Calculated properties

With HSE06, we obtain for the AlCu3(11-20) surface [P3m1] (5.3 Å film) a calculated E_g of 0.00 eV.

Calculations on cadmium incorporated on the aluminum sublattice (Cd_Al) (site 1 of 2) in Al3GaAs4 [I-42m] (1 in 12) with BEEF-vdW (remark: doubtful) yield a total magnetization of the cell of 0.252 μ_B and a max. atomic spin moment m_s of 0.025 μ_B.

With HSE06, we obtain for In3Au3Sb [R-3] a D(E) averaged from about 0.4 eV below to about 0.4 eV above E_F of 0.335 states/eV per atom.

With r2SCAN, we obtain for Se substituting for S (site 2 of 3) in Sr2Hf3S8 [C2/m] (1 in 16) a substitution energy of 0.44 eV.

Calculations on a neutral gallium monovacancy (V_Ga) in SnGaIr2Ba [P4/nmm] (30-atom cell) with HSE06 yield a D(E) averaged from about 0.4 eV below to about 0.4 eV above E_F of 0.331 states/eV per atom.

With PBEsol, we obtain for the Al4Co3(10-11) surface [R-3m] (6.8 Å film) an electron work function of 4.15 eV.

Calculations on NiGa15Sb16 [I-43m] with r²SCAN+rVV10 (remark: doubtful: the moment doesn't fit the electron count, so bands are partly filled on this k-mesh) yield a max. atomic spin moment m_s of 0.881 μ_B.

Calculations on a neutral native rhodium interstitial (Rh_i) in RhSrO6I [P312] (27-atom cell) with r2SCAN yield a maximum host-atom displacement Δr_max of 0.665 Å.

Calculations on a neutral native nitrogen interstitial (N_i) in GaZrSc2N [P4/mmm] (40-atom cell) with PBEsol yield a D(E) averaged from about 0.4 eV below to about 0.4 eV above E_F of 0.477 states/eV per atom.

With HSE06, we obtain for the ZnCd3Se3Te(010) surface [Cm] (4.3 Å film) a ⟨d_NN⟩ of 2.512 Å, a film thickness (nucleus to nucleus) of 3.113 Å and a minimum atomic pair distance r_min of 2.386 Å.

Calculations on silicon incorporated on the aluminum sublattice (Si_Al) in AlIr2TaSr [I-4m2] (1 in 5) with LDA yield a D(E) averaged from about 0.4 eV below to about 0.4 eV above E_F of 0.753 states/eV per atom.

With HSE06, we obtain for PuCl3 [P63/m] a max. atomic spin moment m_s of 4.779 μ_B.